Q: What does ωB97X-D3(BJ) give for gaseous MoOS2⁺ (doublet, rearranged, cation of: oxodisulfidomolybdenum)?
A: The Mo–O interatomic distance is 1.628 Å and the distance between the closest pair of molybdenum and sulfur atoms is 2.297 Å.

Q: What does ωB97X-D3(BJ) give for the product complex of the gas-phase oxygen transfer MoO2I2 + CO → MoOI2 + CO2 (singlet) (remark: spin-contaminated)?
A: The Mo-O bond length (bond that breaks during the reaction) is 2.36 Å, the molybdenum-oxygen bond order from Mayer analysis for the bond that the reaction breaks is 0.15, the C–O distance (bond formed in the reaction) is 1.18 Å and the C–O Mayer BO (bond made in the reaction) is 1.77.

Q: What does B3LYP-D4/C-PCM give for the third transition state in the aqueous cleavage of the Mo-O bond of MoO2(OH)-OMoO2OH (a cluster model of MoO3) by acetic acid (3 further explicit waters, etchant at 1 mol/L, a path on which the metal first binds the new group; at this point: H transfer)?
A: The Mo-O bond distance (bond to the leaving group) is 2.264 Å and the imag. freq. (abs. value) is 689 cm^-1.

Task: estimate the ωB97X-D3(BJ) result for the transition state of the gas-phase oxygen transfer MoO2I2 + CO → MoOI2 + CO2 (singlet-state reaction).
Answer: Mo···O separation in the bond undergoing cleavage 1.80 Å, Mayer bond order for the Mo-O bond being cleaved 1.28, forming C–O bond length 1.68 Å and MBO(C···O) for the bond being formed 0.44